At the HSE06 level, N3≡Ga• + OH near the polar-face Si3N4/GaN interface (in the GaN, 0.6 Å away from interface 1 with Si3N4, gallium face (0001)) (remark: one site in one model; the site was built around H, so may be tight; a lower structure may be missing; its depth differs with its charge; not checked against measurements) shows an E_b (positive if bound) relative to an isolated OH radical at fixed charge 0 of 4.33 eV, a ΔE_b (positive if bound) relative to a free OH radical for E_F = E_VBM(GaN) of 1.77 eV, a binding energy relative to an isolated OH radical (positive if bound), E_F at the middle of the GaN gap of 3.37 eV and a binding energy (positive if bound) relative to a free OH radical, Fermi level at the CBM of GaN of 4.23 eV.